Q: What does B3LYP-D4/C-PCM with no outer waters give for [Y(SO₄)(OH)(H₂O)₆]⁰(aq) (dodecahedral, singlet, ligand bound by 1 sulfuryl O; ligand, in any protonation state: sulfate)?
A: The Y–O_sulfuryl distance is 2.343 angstrom, the Y–OH bond length is 2.178 angstrom, the shortest Y–O(water) distance is 2.425 angstrom and the longest Y–OH2 bond length is 2.522 angstrom.